Q: What does r2SCAN on r2SCAN+rVV10 geometries give for a surface O atom (bonded to 2 Hf, and to Hf of the adsorbate; 0.6 Å below the adsorbate-free surface's top heavy atom) beside the adsorbed product of the step (O)2Hf(NMe2)2* + H2O → (O)2Hf(NMe2)(OH)* + HNMe2 (earlier: Hf(NMe2)4 binds at O-H and loses NMe2 as HNMe2, then the grafted group loses NMe2 as HNMe2 to another O-H) on hydroxylated monoclinic HfO<sub>2</sub>(-111) surface (2.3 terminal OH/nm², 2.3 bridging OH/nm²) (surface concentration Γ = 0.76 nm⁻²) (remark: the product may have lower forms)?
A: The Bader charge of O (ground state) is -1.28 e and the Bader charge of O (with the core hole, counting its charge) is -0.77 e.

Q: What does r2SCAN on r2SCAN+rVV10 geometries give for an O atom (in CH3O; bonded to C, and to 3 La of the surface; accepting an H bond from O) of reacted MeOH (split into CH3O (on La) and H (on La and O)) on adsorbate-free hexagonal La<sub>2</sub>O<sub>3</sub>(0001) (surface concentration Γ = 0.83 nm⁻²) (remark: other products may be lower; a little less sure, as it converged slowly)?
A: The Bader charge of O (with the core hole, counting its charge) is -0.74 e and the adsorbate's gain of Bader electrons with the core hole (which overstates the charge transfer) is 0.23.

Task: estimate the r2SCAN on r2SCAN+rVV10 geometries result for a surface O atom (bonded to Si, and to Mo of the adsorbate; 0.3 Å below the adsorbate-free surface's top heavy atom) beside the adsorbed product of the step O-MoCl3(OH)* + H2O → O-MoCl2(OH)2* + HCl (earlier: MoCl5 binds at O-H and loses Cl as HCl, then H2O replaces the grafted group's Cl with OH, releasing HCl) on α-cristobalite SiO<sub>2</sub>(101) with 4.9 Q³ silanols/nm² (surface concentration Γ = 0.61 nm⁻²) (remark: the product may have lower forms).
Answer: Bader charge of O (ground state) -1.28 e and Bader charge of O (with the core hole, counting its charge) -0.79 e

Q: What does r2SCAN on r2SCAN+rVV10 geometries give for a surface O atom (bonded to Si, and to Zr of the adsorbate; 0.1 Å above the adsorbate-free surface's top heavy atom) beside reacted ZrCp(NMe2)3 (turned into C11H24N3Zr (with H from the slab, on O)) on Si(100)-(2×1) slab with one OH at the same end of every dimer in a row and one H at the opposite end (surface concentration Γ = 0.85 nm⁻²) (remark: other products may be lower)?
A: The Bader charge of O (ground state) is -1.50 e and the Bader charge of O (with the core hole, counting its charge) is -0.90 e.

Task: estimate the r2SCAN on r2SCAN+rVV10 geometries result for a surface O atom (bonded to Zn and Ga, and to Ga of the adsorbate; 0.6 Å below the adsorbate-free surface's top heavy atom) beside the adsorbed product of the step O-GaEt2* + H2O → O-GaEt(OH)* + C2H6 (earlier: GaEt3 binds at O-H and loses Et as C2H6) on amorphous InGaZnO<sub>4</sub> with a surface OH density of 6.9 nm⁻² (surface concentration Γ = 0.86 nm⁻²) (remark: one small patch, and a learned potential made the glass; the surface is metastable, as it has a lower form; the product may have lower forms).
Answer: Bader charge of O (ground state) -1.29 e and Bader charge of O (with the core hole, counting its charge) -0.78 e

Task: estimate the r²SCAN result for Ga on Hf's site next to a vacancy of O in HfZrO4 (space group Pc) (polar orthorhombic phase, Hf and Zr in alternate (001) planes, charge -1, on the O site with 2 Hf at 2.04 to 2.14 Å and 1 Zr at 2.17 Å, atom: O with 1 Ga at 2.14 Å, 2 Zr at 2.17 to 2.22 Å and 1 Hf at 2.23 Å, 2.1 Å from the defect).
Answer: Bader charge of O (ground state) -1.32 e and change in the Bader charge of O (from the perfect crystal) 0.02 e

Q: What does r2SCAN on r2SCAN+rVV10 geometries give for a surface O atom (bonded to 2 Ga, and to C of the adsorbate; 0.1 Å above the adsorbate-free surface's top heavy atom) beside reacted hexafluoroacetylacetone (enol) (split into C5HF6O2 (on Ga and O) and H (on O)) on pristine (010) facet of β-phase Ga<sub>2</sub>O<sub>3</sub> (surface concentration Γ = 0.73 nm⁻²) (remark: the surface is metastable, as it has a lower form; other products may be lower)?
A: The Bader charge of O (ground state) is -1.16 e and the Bader charge of O (with the core hole, counting its charge) is -0.72 e.

Q: What does r²SCAN give for the complex formed by a N monovacancy and an O-on-N antisite defect in sinoite (disilicon dinitride oxide) (charge state -2) (remark: the vacancy's electrons may be shared out unevenly)?
A: The Bader charge of O (one atom 0.6 Å from the defect's centre) is -1.61 e, the Bader charge of Si (one atom 1.4 Å from the defect's centre) is 2.80 e, the Bader charge of Si (one atom 1.9 Å from the defect's centre) is 2.65 e, the Bader charge of Si (one atom 2.1 Å from the defect's centre) is 1.99 e, the Bader charge of O (one atom 2.6 Å from the defect's centre) is -1.63 e and the Bader charge of N (one atom 2.6 Å from the defect's centre) is -2.28 e.

Task: estimate the r²SCAN result for an O atom (bonded to 3 Hf at 2.09 to 2.15 Å; 1.9 Å from the defect's centre; 4.3 Å into the amorphous HfO2 from the electrode's outer plane) at an O vacancy (3.8 Å into the amorphous HfO2 from the electrode's outer plane) in a stack of TaN(001)/a-HfO<sub>2</sub>/TaN(001) stack with 4.8 extra O atoms per nm² (remark: one small model of the interface; the stack has a lower, rebuilt form).
Answer: Bader charge of O (ground state) -1.40 e and gain of electrons on the atom with a core hole (in the bands within about 1 eV of the Fermi level) 0.00

Q: What does r²SCAN give for O interstitial migration in dititanium nitride (space group P4<sub>2</sub>/mnm) (at the highest saddle for diffusion in three dimensions, O next to 6 Ti, host N displaced off the lattice sites)?
A: The Bader charge of O is -1.41 e and the Bader volume of O is 10.2 Å³.

Q: What does r2SCAN on r2SCAN+rVV10 geometries give for an O atom (in C9H17N2O3Zr; bonded to O and C; one of 2 alike) of the adsorbed product of the step O-Zr(C5H5)(NMe2)2* + O3 → O-Zr(NMe2)2(C5H5O3)* (earlier: ZrCp(NMe2)3 binds at O-H and loses NMe2 as HNMe2) on hydroxylated monoclinic ZrO2(-111), with 4.5 bridging OH per nm² (coverage 0.75 per nm²) (remark: the product may have lower forms; less sure, as electrons probably drifted into a level that the hole pulls down)?
A: The Bader charge of O (with the core hole, counting its charge) is -0.29 e and the adsorbate's gain of Bader electrons with the core hole (which overstates the charge transfer) is 0.16.

Q: What does r2SCAN on r2SCAN+rVV10 geometries give for an O atom (in C2H3O2; bonded to C; accepting an H bond from O) of reacted acetic acid (split into C2H3O2 (on Al) and H (on O)) on bare α-Al2O3(0001) (coverage 0.73 per nm²) (remark: other products may be lower)?
A: The Bader charge of O (ground state) is -1.23 e, the Bader charge of O (with the core hole, counting its charge) is -0.70 e and the adsorbate's gain of Bader electrons with the core hole (which overstates the charge transfer) is 0.13.

Task: estimate the r²SCAN result for an O atom (bonded to 1 Ta at 1.72 Å; 4.0 Å into the amorphous Ta2O5 from the electrode's outer plane) in a stack of amorphous Ta<sub>2</sub>O<sub>5</sub> layer between (001)-oriented TiN electrodes (remark: one small model of the interface).
Answer: Bader charge of O (ground state) -0.98 e

Q: What does r²SCAN give for the complex formed by the O self-interstitial and a Zr dopant on an In site in bixbyite diindium trioxide (space group Ia-3) (In site (6 × O, 2.13–2.23 Å), q = +1)?
A: The Bader charge of O (one atom 3.1 Å from the defect's centre) is -1.32 e, the Bader charge of In (one atom 3.2 Å from the defect's centre) is 1.95 e, the Bader charge of In (one atom 3.4 Å from the defect's centre) is 1.94 e, the Bader charge of O (one atom 3.5 Å from the defect's centre) is -1.28 e, the Bader charge of O (mean over 2 atoms 3.6 Å from the defect's centre) is -1.27 e and the Bader charge of In (one atom 3.6 Å from the defect's centre) is 1.95 e.

Task: estimate the r2SCAN on r2SCAN+rVV10 geometries result for an O atom (in C2H5O2; bonded to H and C) of reacted acetic acid (turned into C2H5O2 (with H from the slab, on Si)) on H-terminated Si<sub>0.5</sub>Ge<sub>0.5</sub>(100)-(2×1) (one H per dimer atom) (surface concentration Γ = 0.82 nm⁻²) (remark: one random arrangement of the alloy; other products may be lower).
Answer: Bader charge of O (ground state) -1.23 e, Bader charge of O (with the core hole, counting its charge) -0.74 e and adsorbate's gain of Bader electrons with the core hole (which overstates the charge transfer) 0.13

Task: estimate the r²SCAN result for the complex formed by an O monovacancy and an O monovacancy in α-tin(II) oxide (space group P4/nmm) (charge +2, atom: O with 4 Sn at 2.17 to 2.36 Å, 2.5 Å from the defect) (remark: the vacancy's electrons may be shared out unevenly).
Answer: Bader charge of O (ground state) -1.31 e and change in the Bader charge of O (from the perfect crystal) 0.01 e